Q: What does r2SCAN+rVV10 give for Sc$_3$Pd$_2$Ag in P4/mmm?
A: The DOS within ~0.2 eV of E$_F$ is 0.655 states/eV per atom.

Q: What does BEEF-vdW give for Hf2SiO in P63/mmc?
A: The DOS within ~0.2 eV of E$_F$ is 0.303 states/eV per atom.

Q: What does optB86b-vdW give for Ti3NbCu2 in P4/mmm (on the lattice of Ti3NbPd2)?
A: The DOS within ~0.2 eV of E$_F$ is 1.346 states/eV per atom, the spin polarisation of the electronic states near the Fermi level is 3.53 % and the maximum spin magnetic moment on a single atom is 0.585 μ_B.

Task: estimate the HSEsol result for W$_2$N in P6$_3$/mmc.
Answer: DOS within ~0.2 eV of E$_F$ 0.382 states/eV per atom